Sr2SeO5 in I4mm
functional: HSE
calculated Eg^dir: 3.82 eV
calculated electronic band gap Eg with SOC included: 3.82 eV